## CdI2-type SiS2, atomically thin sheet, 1L nanosheet
HSE06+BSE results
binding energy of the lowest direct exciton: 0.879 eV
energy of the lowest bright exciton: 2.394 eV

## Li2CaBr4 (lithium calcium bromide) (space group C2/m)
HSE06+BSE results
binding energy of the lowest direct exciton: 0.754 eV
energy of the lowest bright exciton: 5.208 eV
refractive index at 589 nm with excitons: 1.905

## Cu2SiS2Se (space group Imm2), (010)-oriented surface, 5.5 Å thick
HSE06+BSE results
binding energy of the lowest direct exciton: 0.685 eV
energy of the lowest bright exciton: 0.997 eV

## ScNaV2O7 (space group C2)
HSE06+BSE results
binding energy of the lowest direct exciton: 1.635 eV
energy of the lowest bright exciton: 3.568 eV
refractive index at 589 nm with excitons: 2.135

## Be4SeO7 (space group R3)
HSE06+BSE results
binding energy of the lowest direct exciton: 1.276 eV
energy of the lowest bright exciton: 3.472 eV
refractive index at 589 nm with excitons: 2.082

## SrMgH4 (strontium magnesium hydride) (space group Cmc21), (010)-oriented surface, 6.6 Å thick
HSE06+BSE results
binding energy of the lowest direct exciton: 1.456 eV
energy of the lowest bright exciton: 3.000 eV

## CaZrO3 (calcium zirconium oxide) (space group Cmcm), (010)-oriented surface, 5.2 Å thick
HSE06+BSE results
binding energy of the lowest direct exciton: 1.342 eV

## LiCaAs (lithium calcium arsenide) (space group Pnma), (001)-oriented surface, 3.9 Å thick
HSE06+BSE results
binding energy of the lowest direct exciton: 0.893 eV
energy of the lowest bright exciton: 0.548 eV

## PNF2 (space group Cmc21)
HSE06+BSE results
binding energy of the lowest direct exciton: 2.337 eV
energy of the lowest bright exciton: 5.386 eV
refractive index at 589 nm with excitons: 1.603
measured: PNF2 (P21/c): refractive index 1.463 (at 589 nm, greatest principal value, 293 K)

## ZrSeHI (space group R3m), sheet, 1 layer
HSE06+BSE results
binding energy of the lowest direct exciton: 0.749 eV
energy of the lowest bright exciton: 1.893 eV

## Sn2Ge2S3Se5 (space group Pm), atomically thin sheet, 1L nanosheet
HSE06+BSE results
binding energy of the lowest direct exciton: 0.566 eV

## LiAuH2 (lithium gold hydride) (space group R-3m), (11-20)-oriented surface, 4.7 Å thick
HSE06+BSE results
binding energy of the lowest direct exciton: 1.095 eV
energy of the lowest bright exciton: 1.762 eV